r²SCAN predicts that a (1 0 0)-oriented surface of LaNiC₂ (lanthanum nickel carbide) (space group Amm2, no. 38) (spin-paired calculation) has a surface energy per unit area of 1.6 J m-2.
r²SCAN predicts that CaBi2O6 (space group P321) has a mass density of 7.17 g/cm^3, an energy above the lowest-energy combination of other phases of 18 meV/atom and a cohesive energy (E_coh) of 4.12 eV/atom.
RPBE predicts that a (101̄1)-oriented surface of As3 Rh4 Se5 (space group R3, no. 146) has a C adsorption energy (RPBE) of 3.65 eV, a CH₃ adsorption energy (RPBE) of 0.57 eV and an E_ads(C) − E_ads(CH₃) (RPBE) of 3.07 eV.
HSE06 gives BaYScTe4 (space group Pnma) a calculated band gap Eg of 1.3 eV.
r²SCAN gives Ga3 N4 Sc1 (space group Pmn2₁, no. 31) a mass density of 5.31 g/cm^3, an energy above the lowest-energy combination of other phases of 111 meV/atom and a cohesive energy (E_coh) of 4.86 eV/atom.
r²SCAN predicts that a (0 0 1)-oriented surface of Co3 Fe2 Pd6 Sn1 (space group P4/mmm, no. 123) has a surface energy per unit area of 1.5 J m-2.
r2SCAN+rVV10 predicts that In1 S3 Sb2 Se3 (space group P3̄1m, no. 162) has a net magnetic moment μ of 0.0 Bohr magnetons per atom.
PBEsol gives Ir6 Mg3 P6 Ru1 Zn1 (space group R3̄m, no. 166) a V/N of 14 Å3/atom.
HSE06 predicts that As1 Nd3 Te3 (space group R3c, no. 161) (remark: 4f levels left out) has a calculated Eg^dir of 1.19 eV and a bandgap calculated with spin–orbit coupling (SOC) of 1.00 eV.
r²SCAN gives Br1 C4 Sc4 Ta1 (space group R3̄m, no. 166) a mass density of 5.82 g/cm^3, an energy above the lowest-energy combination of other phases of 45 meV/atom, a cohesive energy (E_coh) of 6.51 eV/atom and a DOS at EF of 0.15 per eV per atom.
r²SCAN gives Ba8 Bi1 O64 Se8 V15 (space group Pm, no. 6) a net magnetic moment μ of 0.0 Bohr magnetons per atom.
r2SCAN+rVV10 gives Hg13 Te2 (space group P3̄m1, no. 164) a bulk modulus B0 of 30 GPa.
HSE06 predicts that Ba1 La1 O6 Sc1 Zr1 (space group R3, no. 146) has a net magnetic moment μ of 0.0 Bohr magnetons per atom.
r²SCAN predicts that the (031) surface of CuAu3Al2 (space group Pmc21) has a H adsorption energy (r2SCAN) of 0.01 eV, a *CO adsorption energy ΔE from r2SCAN of -0.78 eV and a ΔE(H*) − ΔE(CO*) computed with r2SCAN of 0.79 eV.
r²SCAN predicts that Bi4 H1 Pb8 Te16 Tl4 (space group I4mm, no. 107) (spin-paired calculation) has an E_f of -0.3 eV/atom.
r²SCAN predicts that a (1 1 0)-oriented surface of Al1 Ga2 Ta1 (space group I4/mmm, no. 139) has a work function φ of 4.0 eV.